- Li3PS4 (I-42m), under uniaxial strain of +2% in the [110] direction: DFT (PBEsol) computed electronic band gap 2.79 eV
- Li2Pb2Mg2O5 (P-3m1), constrained to the Li2Ba2Mg2O5 lattice: DFT (PBE) computed electronic band gap 0.64 eV
- hexagonal BaBr2 (P-62m): HSE06@PBE computed electronic band gap 4.89 eV
- Ga4SeS3 (P3m1), +1.2% uniaxial strain along [1-100]: PBE+D3(BJ) computed electronic band gap 1.23 eV
- TiNbAl6 (C2/m), +2% equibiaxial strain in (100), other strain components zero: rev-vdW-DF2 computed electronic band gap 0.00 eV
- ScTaPd6 (P4/mmm), under uniaxial strain of +4.5% in the [001] direction, other dimensions fixed: DFT (PBEsol) computed electronic band gap 0.00 eV
- Ga5AlN6 (R3), under uniaxial strain of -1.6% in the [0001] direction: HSE06@PBE computed electronic band gap 3.38 eV
- A-type Y2O3 (P-3m1): DFT (LDA) computed electronic band gap 4.16 eV; vs measured: Y2O3 (cubic, Ia-3): band gap = 5.6 eV